RPBE-D3//r²SCAN+rVV10 predicts that Mo(CO)6 on fluorinated m-HfO2(001) (7.6 bridging F/nm²) (coverage 0.95 per nm², intact) (remark: not checked against measurements; one of several forms of this termination; the surface is metastable, as it has a lower form) has an energy of adsorption, negative when adsorption is favorable of -0.55 eV.
HSE06-D3//r²SCAN+rVV10 predicts that β-phase Si3N4(0001) with 6.0 OH and 6.0 NH per square nanometre and N2O adsorbed on it (coverage 0.67 per nm², intact) (remark: not checked against measurements; the surface is metastable, as it has a lower form) has an energy of adsorption, negative when adsorption is favorable of -0.26 eV.
rev-vdW-DF2 gives CH3CHCH2(ads) on Mo(110) (remark: this method missed its lab check) an Ead (negative = bound) of -1.74 eV and a formation energy relative to CH4(g) and H2(g) of 1.10 eV.
RPBE-D3//r²SCAN+rVV10 gives AlMe2(OiPr) adsorbed on amorphous Al2O3 with 7.2 OH per nm² (coverage 0.90 per nm², intact) (remark: not checked against measurements; one small patch, and a learned potential made the glass; counts from the monomer, though the vapour can be largely dimers; the surface is metastable, as it has a lower form; a bond of the surface opens) an energy of adsorption, negative when adsorption is favorable of -2.12 eV.
ωB97M-V//r²SCAN+rVV10 predicts that N2O on the (0001) face of low-quartz SiO2 bearing 9.7 geminal silanol groups per nm² (coverage 0.70 per nm², intact) (remark: the same calculation in r2SCAN+rVV10 missed its lab check) has an energy of adsorption, negative when adsorption is favorable of -0.24 eV.
RPA+rSE@PBEsol//r²SCAN+rVV10 predicts that AlMe2Cl adsorbed on Si(100)-(2×1), with one Cl on each dimer atom (coverage 0.85 per nm², intact) (remark: not checked against measurements; counts from the monomer, though the vapour can be largely dimers; at best metastable, as a reacted form is lower in r2SCAN+rVV10) has an energy of adsorption, negative when adsorption is favorable of -0.40 eV.
RPA@PBEsol//r²SCAN+rVV10 gives AlCl3 on p(2×2)-O/Ru(0001), 0.25 ML O in hcp hollows (coverage 0.99 per nm², intact) (remark: not checked against measurements; counts from the monomer, though the vapour can be largely dimers) an energy of adsorption, negative when adsorption is favorable of -2.21 eV.
rev-vdW-DF2//r²SCAN+rVV10 gives Cl2 adsorbed on 4H-SiC(0001), with one H on each top Si atom (coverage 1.02 per nm², intact) (remark: not checked against measurements) an energy of adsorption, negative when adsorption is favorable of -0.18 eV.